DFT results

Q: What does r²SCAN give for Y4Sb3S (space group Pmm2) (+1% biaxial strain in the (100) plane)?
A: The longest Y–neighbour distance in the first coordination sphere is 3.150 Å and the ε_⊥ (normal to the (100) plane) is -0.804 %.

Task: estimate the r²SCAN result for CaLaY2Te4 (space group P2/m) (+0.8% uniaxial strain along [001]).
Answer: longest Y–neighbour distance in the first coordination sphere 3.141 Å and average strain perpendicular to the loading direction -0.283 %